Calculated properties

1. Mg4PtCu (space group I422), neutral Pt_Cu, simulation box of 48 atoms: r2SCAN+SOC near-Fermi-level density of states (DOS, window half-width ≈ 0.4 eV) 0.365 states/eV per atom
2. Ga4Al4N5As3 (space group Cm), neutral Ga vacancy (next to 2 N), 32-atom cell: DFT (PBEsol) near-Fermi-level density of states (DOS, window half-width ≈ 0.4 eV) 0.146 states/eV per atom
3. Au4Cu4Ge (space group I4/mmm): optB88-vdW near-Fermi-level density of states (DOS, window half-width ≈ 0.4 eV) 0.308 states/eV per atom
4. α-NbPd3, Li_Pd (site 1 of 2), 6.67% Li-doped: r2SCAN meta-GGA near-Fermi-level density of states (DOS, window half-width ≈ 0.4 eV) 0.506 states/eV per atom